r2SCAN+rVV10 run on Mg4PoSe3 (R3m) finished: minimum anti-site pair energy = 5.30 eV
DFT (r2SCAN) run on LiReO₃ (#161) finished: magnetic moment per atom = 0.00 μB/atom
DFT (r2SCAN) run on Li₄Sr₂YAlSiN₆ (#8) finished: D_calc = 3.93 g/cm^3, E_hull (compound itself excluded from the hull) = 90 meV/atom, energy of cohesion = 4.50 eV atom⁻¹
DFT (r2SCAN) run on Y₄Pt₂N (#227), Heᵢ defect finished: net cell magnetic moment change ΔM for one added He atom = 0.00 Bohr magnetons
an optimally tuned hybrid (PBE-based) run on Hf₃SiS₈ (#12) finished: tuned short-range Fock exchange fraction α = 31.9 %, spread of the WF selected for tuning = 2.16 Å²
DFT (r2SCAN) run on SmAl₄C₃N (#11) finished: formation enthalpy = -0.60 eV atom⁻¹
DFT (r2SCAN) run on BaCu₉Al₂ (#141) finished: D_calc = 7.14 g/cm^3, E_hull (compound itself excluded from the hull) = 75 meV/atom, energy of cohesion = 3.76 eV atom⁻¹, total density of states (TDOS) at E_F = 0.43 per eV per atom
DFT (r2SCAN) run on Sm₃Pd₃Ga₈ (#71) finished: D_calc = 8.52 g/cm^3, E_hull (compound itself excluded from the hull) = 21 meV/atom, total density of states (TDOS) at E_F = 0.40 per eV per atom
DD-RSH-CAM run on BaSrAl₂Ge₂N₆ (#4) finished: bandgap calculated with the DD-RSH-CAM functional = 4.73 eV
r2SCAN+rVV10 run on Rb₃VSe₄ (#62) finished: D_calc = 3.91 g/cm^3, E_hull (compound itself excluded from the hull) = -66 meV/atom, energy of cohesion = 3.55 eV atom⁻¹
hybrid DFT (HSE06) run on MgGeAs₂ (#122) finished: calculated E_gap = 1.51 eV
r2SCAN+rVV10 run on BaAs₂ (#14) finished: formation enthalpy = -0.99 eV atom⁻¹
DFT (r2SCAN) run on Ir₃PdSi₂ (#115), (111) surface finished: surface energy = 2.17 J m⁻²
r2SCAN, against HSE06's band edges run on MgZnO2 (Pna21), interstitial H finished: donor depth below E_c = 0.23 eV, energy of the defect's acceptor level (E_VBM = 0) = 3.66 eV, depth of the defect's deepest level from the nearer band edge = 0.23 eV, E_f(H_i⁺) at the VBM referenced to H₂(g) = -1.16 eV
DFT (r2SCAN) run on ordered Mg₀.₅Hg₀.₅As₂ (#5) finished: formation enthalpy = -0.18 eV atom⁻¹
r2SCAN+rVV10 run on CaTb₂Al₂GeTe₈ (#11), (101̄) surface finished: surface energy = 0.44 J m⁻²
DFT (r2SCAN) run on HfTaCuGeSi₂S (#129) finished: B_0 = 157 GPa
DFT (r2SCAN) run on Zr₂Be₄H₃ (#191), (202̄1) surface finished: surface energy = 1.79 J m⁻²
r2SCAN+rVV10 run on half-Heusler MgPdSb (F-43m) finished: formation enthalpy = -0.65 eV atom⁻¹
r2SCAN+rVV10 run on Zn₂In₂GaAs₃Te₂ (#5) finished: formation enthalpy = -0.41 eV atom⁻¹
DFT (r2SCAN) run on Na₂MoO₄ (#2), (101̄) surface finished: surface energy = 0.36 J m⁻²
DFT (r2SCAN) run on Ag8NbP7N16 (C2), (10-1) surface (remark: may be polar) finished: surface energy = 1.45 J m⁻²
DFT (r2SCAN) run on MgCd2ZnTe4 (P-4m2), (114) surface finished: ionization potential (IP) = 5.63 eV
the study of adsorption in HSE06+D4 (starting from r2SCAN+rVV10's structures) run on Ba4AgGa5Se12 (P-4), (110) surface finished: H adsorption energy (HSE06+D4) = 0.94 eV
DFT (r2SCAN) run on RhTi₂Te₄ (#12), (101) surface finished: E_vac − E_F = 4.56 eV
HSE06 without dispersion (on r2SCAN+D4's structures) run on AlTe₃ (#164), scheme: MBD-FI, parts: layers finished: HSE06 exfoliation energy without dispersion correction = 0.0 meV/Å^2
HSE06 with spin-orbit coupling where it matters, at 300 K run on GeO(SO₄) (#15) finished: m*_DOS,e (HSE06) = 0.67 m0
DFT (r2SCAN) run on Ni₆Au₁₁Ge₇ (#4) finished: magnetic moment per atom = 0.00 μB/atom
DFT (r2SCAN) run on AlSi₂C₂N (#156) finished: shear modulus = 171 GPa, Young's modulus of elasticity = 407 GPa
DFT (r2SCAN) run on LaNi4Si (Cmmm), (201) surface, no spin finished: E_vac − E_F = 3.73 eV
DFT (r2SCAN) run on Cr₂Zr₂TiO₁₂ (#15) finished: calculated E_gap = 2.21 eV
DFT (r2SCAN) run on LiZr3Ga2N (Fd-3m) finished: volume per atom = 16.1 Å³ per atom